formula & symmetry & case & functional & remark & result \\
\hline
surface obtained by adding 13.5 F atoms per nm² to pristine Si(100) with tilted dimers in p(2×2) order & - & one impact of a neutral 50 eV Ar atom, impact along the surface normal, aimed at 0.1 Å from the centre of the broadest gap between the top-lying atoms, b = 1.44 Å relative to F 0.5 Å below the top and b = 0.89 Å relative to Si 3.5 Å below the top, slab at 0 K & r2SCAN molecular dynamics & the slab is thin for this impact; one trajectory, not a mean & greatest depth of the Ar (below the host's highest atom, negative above it) 4.65 Å \\
Hf_Mg-doped MgZnO$_{2}$ (Pmc21) at 12.5% site fraction, 2.6×10²¹ Hf/cm³ & - & ordered (non-random) alloy, ordered array of neutral dopants, undoped-host r2SCAN cell, site point group Cs, SOC off & DFT-r2SCAN & not checked against measurements; the host is distorted throughout the cell & mean energy of the Hf d level in the conduction band (above the valence band edge) 6.44 eV; bottom of the Hf d level in the conduction band (above the valence band edge) 5.23 eV; top of the Hf d level in the conduction band (above the valence band edge) 9.48 eV; filling of the Hf d level in the conduction band 0.0 %; share on Hf of the Hf d level in the conduction band 41 % \\
ordered Ga$_{0.5}$Al$_{0.5}$Sb & P$\bar{4}$m2 & Re replacing Al, ordered phase of the alloy & r2SCAN+rVV10 & - & Bader charge of the Re atom (defect charge +1) 0.02 e; Bader charge of the Re atom (defect charge 0) -0.04 e \\
strontium and tin co-doped zinc blende GaN, 4.17 at.% Sr and 4.17 at.% Sn on the cation sublattice & - & fully relaxed Ga$_{44}$Sr$_{2}$Sn$_{2}$N$_{48}$ supercell, one special quasi-random structure & r2SCAN+rVV10 & not checked against measurements & energy relative to the wurtzite phase 31.7 meV per formula unit \\
V_O near an interface of Al$_{2}$O$_{3}$/SiO$_{2}$/Si(001) & - & 0.9 Å into the amorphous SiO2 from interface 4, the lower (001) face of Si against SiO2, at a site bonded to 2 Si, Fermi level at the VBM of Si, against O2 molecules & HISS & one site in one model; includes a wider rearrangement of the stack; not checked against measurements & formation energy (charge +2) 6.73 eV \\
α-cristobalite SiO2(101) with 4.9 single silanols per nm² & - & In atom (bonded to 2 C and Cl, and to O of the surface) of intact adsorbed InMe2Cl, coverage 0.61 per nm² & r2SCAN+rVV10 & - & bond length In-C 2.14 Å; bond length In-Cl 2.49 Å; bond length In-O (to the surface) 2.35 Å; height above the adsorbate-free surface's top heavy atom 1.8 Å \\
3R-molybdenum disulfide & R3m & I replacing S, lattice site of multiplicity 3 and Wyckoff letter a, bonded to 3 Mo, bond lengths averaging 2.40 Å & r2SCAN+rVV10 with HSE06 band edges & this method missed its lab check & highest stable charge 1 e \\
Ru & P63/mmc & ordered alloy with Nb on 1 of 16 Ru sites, neutral Ru15Nb cell of symmetry P-6m2, in tension along [0001], other stresses relaxed & DFT-r2SCAN & - & transverse strain (perpendicular to the load and to [2-1-10], at 1% tensile strain) -0.2 %; transverse strain (perpendicular to the load and to [2-1-10], at 2.5% tensile strain) -0.5 %; transverse strain (perpendicular to the load and to [2-1-10], at 5% tensile strain) -1.0 %; transverse strain (perpendicular to the load and to [2-1-10], at 7.5% tensile strain) -1.4 %; transverse strain (perpendicular to the load and to [2-1-10], at 8.8% tensile strain) -1.6 %; transverse strain (perpendicular to the load and to [2-1-10], at 10% tensile strain) -1.8 % \\
monoclinic zirconia & - & complex formed by La replacing Zr and Y replacing Zr, charge -1, spin 1/2, about C1 symmetry, nucleus: O with 3 Zr at 2.14 to 2.25 Å and 1 La at 2.42 Å, 4.44 Å from the atom with the most spin & PBEsol on HSE06 geometries & this charge is never the stable one & isotropic ¹⁷O hyperfine coupling a -2.84 MHz; axial ¹⁷O hyperfine coupling b (A∥ = a + 2b) -3.82 MHz; quadrupole coupling eQVzz/h of ¹⁷O 0.71 MHz; net spin on the atom (in its Voronoi cell) 0.024 electrons \\
polar Pca2₁ Hf$_{0.25}$Zr$_{0.75}$O$_{2}$ containing Ga on 6.25% of cation sites together with compensating O-site vacancies on 1.56% of O sites & - & fully relaxed Zr$_{23}$Hf$_{7}$Ga$_{2}$O$_{63}$ supercell, one special quasi-random structure & r2SCAN+rVV10 & not checked against measurements & mean optical permittivity 4.91 \\
the reaction Si2H6* → SiH3SiH2* + H* on Si-terminated CoSi2(111) precovered with 2.7 Me-amd per nm² & - & 1.49 nm² cell, Me-amd: N,N'-dimethylacetamidinate & optB88-vdW//rev-vdW-DF2 & the same calculation in rev-vdW-DF2 missed its lab check on clean surfaces' barriers; the layer has a lower arrangement that the search missed & activation barrier from the adsorbed reactant 0.98 eV; energy of the transition state relative to the gas-phase reactant 0.07 eV \\
Al(CH$_{3}$)$_{2}$_ads + CuCl_ads → Al(CH$_{3}$)$_{2}$Cl_ads + Cu_ads on mixed Al/Cu-terminated η2-CuAl(001) (b < c < a) & - & - & harmonic transition-state theory on optB88-vdW//rev-vdW-DF2 & the same calculation in rev-vdW-DF2 missed its lab check on barriers & log10 of the forward rate constant in s⁻¹ (200 °C, per site at unit coverages) 9.6; log10 of the forward rate constant in s⁻¹ (300 °C, per site at unit coverages) 10.2; log10 of the forward rate constant in s⁻¹ (400 °C, per site at unit coverages) 10.6; log10 of the backward rate constant in s⁻¹ (300 °C, per site at unit coverages) 10.4 \\
amorphous Si$_{3}$N$_{4}$ slab bearing 4.3 NH$_{2}$ and 4.3 NH per square nanometer of surface & - & band of the Si-N stretch of NH2 bonded to Si (3 modes per cell) at the reacting site before the step N-H* + Hf(NMe2)4 → N-Hf(NMe2)3* + HNMe2, A$_{cell}$ = 1.2 nm² & DFT-PBEsol & not checked against measurements; one small patch, and a learned potential made the glass; rough, from few k-points & infrared intensity (per cell, summed over both in-plane directions) 96 km/mol \\
gaseous W(C2Me2)(CO)4 & - & name: (2-butyne)tetracarbonyltungsten & binary-encounter-Bethe (BEB) theory on G0W0 levels//ωB97X-D3(BJ) & not checked against measurements & total electron-impact ionization cross section at 50 eV 26.6 Å²; total electron-impact ionization cross section at 70 eV 28.5 Å²; total electron-impact ionization cross section at 100 eV 28.2 Å²; total electron-impact ionization cross section at 200 eV 22.9 Å²; total electron-impact ionization cross section at 500 eV 13.8 Å²; total electron-impact ionization cross section at 1000 eV 8.43 Å² \\
silicon diffusion along the [$\bar{1}$11]-tilt Σ13 (431) symmetric grain boundary in bcc W & - & - & DFT-PBEsol & the same calculation in r2SCAN missed its lab check & activation energy including any defect formation (along [-111]) 1.63 eV; activation energy including any defect formation (along [2-57]) 3.79 eV; activation energy in the easiest direction minus the bulk's -3.35 eV; activation energy in the easiest direction minus the bulk's, plus the segregation energy -4.42 eV \\
Cu_3 on clean monoclinic WO$_{3}$(001) & - & most stable configuration found, no reaction with the surface & DFT-PBEsol & the same calculation in r2SCAN+rVV10 missed its lab check & binding energy per atom against isolated adatoms (positive if bound) -0.44 eV; energy to detach one atom as an isolated adatom -0.47 eV; energy per atom relative to the bulk metal 0.98 eV; binding energy per atom against free atoms (positive if bound) 3.10 eV \\
polar orthorhombic (Pca21) HfO2 with Gd on 6.25% of the cation sites and compensating vacancies on 1.56% of the O sites & - & (001) film at +2% biaxial strain, one quasi-random Hf30Gd2O63 cell, uniform polarization reversal with the polar and spacer layers swapping roles & DFT (LDA) & not checked against measurements; probably an upper bound & switching barrier 28.6 meV per formula unit \\
amorphous In-Ga oxide (In:Ga = 2:1) & - & H atom (neighbours Ga at 1.61 Å (which has 3 O), Ga at 1.83 Å (4 O); nearest O at 2.50 and 2.50 Å) at an O vacancy holding two H (charge +2; as one H on metal and a hydroxyl; the missing O was bonded to 2 In and 2 Ga; nearest metals Ga at 1.8 Å, Ga at 1.9 Å, In at 2.7 Å, In at 3.2 Å and Ga at 3.5 Å) & DFT-r2SCAN & such values missed their lab check, which had only other elements; a learned potential made the glass; includes a lasting rearrangement of the glass & quadrupole coupling C_Q of ²H 0.079 MHz; field-gradient asymmetry η 0.34 \\
second transition structure for HO$_{2}$⁻ oxidation of the Si-Ge bond in water, SiH$_{2}$(GeH$_{3}$)-GeH$_{3}$ cluster representing SiGe & - & 6 further explicit waters, etchant at 1 mol/L, multistep oxidation; at this point: Ge-O forms, Si-Ge breaks, O-O breaks and H transfer & B3LYP-D4/C-PCM & - & Si-Ge distance (bond to the leaving group) 2.608 Å; magnitude of the imaginary frequency 464 cm-1 \\
interstitial O near the Al$_{2}$O$_{3}$/GaN(0001) interface & - & 2.2 Å into the GaN from interface 1, the Ga face, (0001), of GaN against Al2O3, bonded to 4 Ga at charge +2, bonded to 3 Ga at charge -2 & DFT-r2SCAN & one site in one model; one charge is only metastable; the same calculation in HSE06 missed its lab check & transition level above valence band of GaN (0/-1) 2.58 eV \\
rutile GeO$_{2}$ (P42/mnm) doped with H on 3.12% of the O sites (2.2×10²¹ cm⁻³) & - & periodically repeated neutral dopants, lattice constants fixed at the undoped r2SCAN values, no SOC & HSE06 on r2SCAN geometries & not checked against measurements; one dopant per cell can't show mixed charge states; dopant states pin the Fermi level, so the carrier count is an estimate & number of free electrons per dopant 0.39 \\
cubic Y2O3 & Ia-3 & vacancy of Y, on the Y site with 6 O neighbours at a mean 2.28 Å, net spin 1 μB at charge 0 and 0 μB at charge -1 & DFT-r2SCAN & one charge is never the lowest (negative U); the host also self-traps holes; such energies were too low in their lab check & vertical emission energy if radiative (hole capture at charge -1) 0.21 eV; vertical photoionization energy (hole release from charge 0) 2.66 eV \\
the reaction CH3CH2OH* → CH2CH2OH* + H* on Mo(110) precovered with 1.7 PhEt per nm² & - & 1.75 nm² cell, PhEt: ethylbenzene & r2SCAN+rVV10//rev-vdW-DF2 & the same calculation in rev-vdW-DF2 missed its lab check on clean surfaces' barriers; the search may have missed a lower arrangement of the layer & activation barrier from the adsorbed reactant 0.69 eV; reverse activation barrier from the separately adsorbed products 1.29 eV \\
aluminum nitride & - & complex formed by Ca replacing Al and Ge replacing Al, charge +1, spin 1/2, about C1 symmetry, nucleus: Al with 4 N at 1.86 to 1.90 Å, 1.9 Å from the atom with the most spin, the higher in isotropic coupling's size of 2 such & DD-PBE0 on HSE06 geometries & - & quadrupole coupling eQVzz/h of ²⁷Al 6.39 MHz; net spin on the atom (in its Voronoi cell) -0.004 electrons \\
gallium nitride & - & complex formed by Mn replacing Ga and P replacing N, ground-state structure at each charge state q & DFT-r2SCAN & not checked against measurements & lowest principal value of the elastic dipole (positive if it expands the crystal) (charge +2, Fermi level at the valence band top) 10.9 eV; middle principal value of the elastic dipole (positive if it expands the crystal) (charge +2, Fermi level at the valence band top) 18.3 eV; highest principal value of the elastic dipole (positive if it expands the crystal) (charge +2, Fermi level at the valence band top) 18.3 eV \\
O vacancy near the interface of SiO$_{2}$ on the (0001) and (000-1) faces of 4H-SiC & - & 3.1 Å into the amorphous SiO2 from interface 1, the Si face, (0001), of 4H-SiC against SiO2, total charge 0, reaction: Si-Si + HF → Si-F + H-Si & r2SCAN+rVV10 & one path at one site in one model; not checked against measurements & forward barrier 0.57 eV; reverse barrier 2.43 eV; reaction energy (final less initial state) -1.86 eV \\
hydroxylated hexagonal La2O3(0001), with 10.0 OH per nm² & - & N atom (in C6H19N3OTa; bonded to 2 C and Ta) of the adsorbed product of the step O-Ta(NMe2)4* + H2O → O-Ta(NMe2)3(OH)* + HNMe2 (earlier: Ta(NMe2)5 binds at O-H and loses NMe2 as HNMe2), coverage 0.83 per nm² & PBEsol ΔSCF on r2SCAN+rVV10 geometries & not checked against measurements; one of several forms of this termination; the surface is metastable, as it has a lower form; the product may have lower forms; a little less sure, as it converged slowly & core-level N 1s binding-energy shift (relative to N bonded to 2 C and Ta in gaseous Ta(NMe2)5, a mean over 5 such atoms) -2.00 eV \\
rutile titanium dioxide & - & Ru replacing Ti, charge +1, spin 3/2, about D2h symmetry, nucleus: Ti with 6 O at 1.90 to 2.00 Å, 3.01 Å from the atom with the most spin, mean of 2 alike & r2SCAN on HSE06 geometries & not checked against measurements & quadrupole coupling eQVzz/h of ⁴⁷Ti -15.6 MHz \\
amorphous indium-zinc oxide (1:3 In:Zn) & - & O atom (bonded to 2 In and 2 Zn; 2.71 Å from the defect) at an O vacancy holding one H (charge +1; as H on metal; the missing O was bonded to 1 In and 3 Zn; nearest metals In at 1.8 Å, Zn at 2.1 Å, Zn at 2.2 Å, Zn at 2.2 Å and In at 3.3 Å) & DFT-r2SCAN & such values missed their lab check; a learned potential made the glass & quadrupole coupling C_Q of ¹⁷O -2.30 MHz; field-gradient asymmetry η 0.71 \\
ferroelectric orthorhombic hafnium oxide & - & complex formed by Al replacing Hf and an O vacancy, charge 0, spin 1/2, on the O site with 4 Hf at a mean 2.18 Å, about C1 symmetry, nucleus: O with 4 Hf at 2.12 to 2.22 Å, 2.21 Å from the atom with the most spin & DFT-HSE06 & the electron may be partly the host's own & principal ¹⁷O hyperfine value (smallest in size) -10.2 MHz; principal ¹⁷O hyperfine value (middle in size) -10.3 MHz; principal ¹⁷O hyperfine value (largest in size) -21.8 MHz; core-polarization part of the isotropic ¹⁷O hyperfine coupling 2.16 MHz \\
diffusion of the O vacancy along the Σ5 (310)[001] symmetric tilt grain boundary in rock-salt MgO & - & charge state q = +2 & DFT-r2SCAN & this method missed its lab check; no finite-size charge correction & migration barrier (along [001]) 1.55 eV; migration barrier (along [1-30]) 2.21 eV; migration barrier in the easiest direction minus the bulk's -0.67 eV \\
splitting of surface-bound SiH$_{3}$Cl into adsorbed SiH$_{3}$ and one chlorine adatom on the silicon-terminated (110) face of Mo$_{3}$Si precovered with 7.4 bromine atoms per square nanometer & - & lateral cell area: 1.35 nm² & RPBE//rev-vdW-DF2 & the layer rearranges into a higher form than its reference, and a lower one may exist; it binds differently on the clean surface & energy of the transition state less that on the clean surface, both relative to the gas 3.00 eV \\